DFT results

With PBE+U, we obtain for wolframite nickel tungsten oxide (0 0 1) (4.9 Å thick film) a total magnetic moment per atom of 0.3 Bohr magnetons per atom. With WC, we obtain for the (110) surface of CoCuAl [I4mm] (4.0 Å film) a total magnetic moment per atom of 0.4 Bohr magnetons per atom. Calculations on Co2Pd [I4/mmm] with DFT (PBEsol) yield a total magnetic moment per atom of 1.2 Bohr magnetons per atom. With DFT (PBEsol), we obtain for hexagonal CrSn2 (0001) [P6_422] (5.0 Å thick film) a total magnetic moment per atom of 1.3 Bohr magnetons per atom. With DFT (PBEsol), we obtain for the (110) surface of GdC2 [I4/mmm] (7.8 Å film) (remark: not the ground state) a total magnetic moment per atom of 2.3 Bohr magnetons per atom. Calculations on cubic NiCu (1 1 0) [Pm-3m] (11.8 Å thick film) with DFT (PBEsol) yield a total magnetic moment per atom of 0.1 Bohr magnetons per atom. With r2SCAN meta-GGA, we obtain for CsCl-type TiCo (1 1 0) (4.2 Å thick film) (remark: doubtful) a total magnetic moment per atom of 0.0 Bohr magnetons per atom. Calculations on Pb2RuTaO6 [P4/mmm] with BLYP yield a total magnetic moment per atom of 0.1 Bohr magnetons per atom. Calculations on hexagonal CoZn [P-6m2] with DFT (PBEsol) yield a total magnetic moment per atom of 0.6 Bohr magnetons per atom. With DFT (PBEsol), we obtain for orthorhombic CoFe [Imma] a total magnetic moment per atom of 2.2 Bohr magnetons per atom. In experiments on CoFe (CsCl type (B2), Pm-3m), the saturation moment per atom is 2.35 μB (atomically ordered). Calculations on orthorhombic PbBiFeTiO6 [Imm2] with r2SCAN meta-GGA yield a total magnetic moment per atom of 0.5 Bohr magnetons per atom. Calculations on L12 Fe3Pd (1 1 1) (4.3 Å thick film) with r2SCAN meta-GGA yield a total magnetic moment per atom of 2.4 Bohr magnetons per atom. With DFT (PBE), we obtain for half-Heusler MnCoSb (1 1 0) (10.3 Å thick film) a total magnetic moment per atom of 1.0 Bohr magnetons per atom. With DFT (PBEsol), we obtain for a (11-20) slab of hexagonal TiN (titanium(III) nitride) [P-6m2] (8.6 Å thick film) a total magnetic moment per atom of 0.0 Bohr magnetons per atom. Calculations on monoclinic Cr2VTe4 (0 0 1) [C2/m] (6.1 Å thick film) with DFT (PBE) yield a total magnetic moment per atom of 0.7 Bohr magnetons per atom. Calculations on CeTe [Fm-3m] with HSE06 hybrid DFT yield a total magnetic moment per atom of 0.5 Bohr magnetons per atom. With DFT (PBEsol), we obtain for the (100) surface of rutile VO2 [P42/mnm] (6.8 Å film) a total magnetic moment per atom of 0.3 Bohr magnetons per atom. Calculations on the (0001) surface of GdH3O3 [P63/m] (5.4 Å film) with DFT (PBE) yield a total magnetic moment per atom of 1.0 Bohr magnetons per atom. Calculations on orthorhombic FeCoPt2 (1 1 0) [Pmmm] (8.7 Å thick film) with DFT (PBEsol) yield a total magnetic moment per atom of 1.4 Bohr magnetons per atom. Calculations on the (11-20) surface of CoPd [P-6m2] (7.9 Å film) with DFT (PBEsol) yield a total magnetic moment per atom of 1.1 Bohr magnetons per atom. With r2SCAN+rVV10, we obtain for orthorhombic Fe3CoPdNi (0 1 0) [Amm2] (7.1 Å thick film) a total magnetic moment per atom of 1.9 Bohr magnetons per atom. Calculations on a (001) film of FeMoSi2 (about 9 Å thick (on the ordered crystal's own axes)) with DFT (PBEsol) yield a total magnetic moment per atom of 0.3 Bohr magnetons per atom. Calculations on L10 iron palladium (1 1 0) (5.7 Å thick film) with DFT (PBE) yield a total magnetic moment per atom of 1.7 Bohr magnetons per atom. With r2SCAN meta-GGA, we obtain for monoclinic NiFe (1 0 0) [C2] (4.0 Å thick film) a total magnetic moment per atom of 1.9 Bohr magnetons per atom.